Calculated properties

compound & symmetry & case & functional & result \\
\hline
CS$_2$ & No. 136 & external pressure of 0.5 GPa & r2SCAN+D3(BJ) & average volume per atom 25.0 Å^3/atom \\
W$_2$MoS$_6$ & - & two-dimensional structure & r2SCAN meta-GGA & a-axis lattice constant 5.515 Å; average nearest-neighbor distance ⟨d$_{NN}$⟩ 2.408 Å; distance between the outermost atomic planes 3.113 Å \\
MnFe$_2$Pt$_2$Co$_5$ & No. 123 & - & r2SCAN meta-GGA & magnetization M 1.96 μ_B/atom \\
Cu2Rb5KBr4 & C2/m & - & PET-MAD-S 1.6 (machine-learned potential) & bulk modulus K 11 GPa \\
BP & No. 194 & +1.5% (0001) biaxial strain, out-of-plane dimension fixed & rev-vdW-DF2 & directional harmonic mean hole mass ⟨1/m$_h$*⟩⁻¹ 0.356 m0; energy difference ΔE with respect to the unstrained lattice 10.89 meV per atom; avg. in-plane stress (+ = tension) 6.595 GPa \\
NbWMoSe$_6$ & No. 156 & - & rVV10 & min. optical phonon freq. at Γ (imag. as negative) 19.42 cm⁻¹ \\
TaTiRu$_2$ & No. 51 & - & DFT (PBEsol) & average volume per atom 15.0 Å^3/atom \\
Co$_4$Ga & No. 87 & -3.6% (001) biaxial strain, out-of-plane dimension fixed & DFT (PBEsol) & average nearest-neighbor distance ⟨d$_{NN}$⟩ 2.352 Å; min. Ga–1NN distance 2.405 Å; maximum first-shell Ga–neighbour separation r$_{max}$ 2.446 Å \\